We ran r2SCAN on trigonal Mg2Zr4CN (P-3m1, #164) and found that its V/N is 19 Å^3/atom.

When CuZn2Al (Pmmn) is calculated with r2SCAN, the ⟨V_Bader⟩(Cu) is 15.1 Å3, the ⟨V_Bader⟩(Zn) is 14.5 Å3 and the ⟨V_Bader⟩(Al) is 10.2 Å3.